Simulation summary

Ti₂Pt₉Sn in P4/mmm by r2SCAN with the coupling to phonons → linear specific heat coefficient at the r2SCAN level 9.11 mJ/(mol K²)
MgVRu₂ in Fm3̄m by DFT (r2SCAN) → shear elastic modulus 86 GPa, Young's modulus 227 GPa